1. monoclinic rhodium scandium bromide RhScBr₆ (C2): N12 ⟨ε_∞⟩ 4.833, n_avg (long-wavelength limit, mean over directions) 2.198
2. tetragonal intermetallic ZrAgCd₂ (P4/mmm), at the lattice parameters of ZrAgIn₂: WC mean density of states in a window of roughly ±0.2 eV centred on E_F 1.049 states/eV per atom, average Fermi velocity 3.359 10⁵ m/s